At the DFT (PBE) level, Co2AgPd [P2/m] (remark: doubtful: it includes the strain energy of another functional's geometry) shows an energy of mixing from CoAg and CoPd in the R-3m structure of 16.83 meV/atom.